First-principles data

crystal	case	functional	effective coordination number of hafnium	mean interatomic distance from Hf to its bonded neighbors [Å]	effective coordination number of oxygen	mean interatomic distance from O to its bonded neighbors [Å]
Pca2₁ HfO$_2$	(011)-oriented film, +1% biaxial strain	r2SCAN+rVV10	6.8	2.137	3.4	2.136